SOGGA gives AlMoPt6 (P4/mmm) a calculated band gap Eg of 0.0 eV.